LAK on r²SCAN geometries gives a metal with a share of the trapped electrons at an O vacancy holding one H (charge -1; with two electrons trapped on metals) in low-density amorphous InGaZnO₄ (5.53 g/cm³) (remark: such values missed their lab check; a learned potential made the glass; some sites may ionize in a larger cell; some sites aren't minima in HSE06; some sites include a lasting rearrangement of the glass; most sites are probably less stable than at charge +1) a mean abs(C_Q) of ⁶⁷Zn for 10 sites with Zn as that atom of 33.9 MHz, a lower end of the range of ⁶⁷Zn C_Q magnitudes across 10 sites occupied by zinc of 18.2 MHz, a maximum magnitude of the ⁶⁷Zn quadrupolar coupling constant C_Q over 10 sites where that atom is Zn of 50.6 MHz and a 1σ width of the distribution of zinc-67 quadrupolar coupling (C_Q) magnitudes over 10 Zn sites of 10.1 MHz.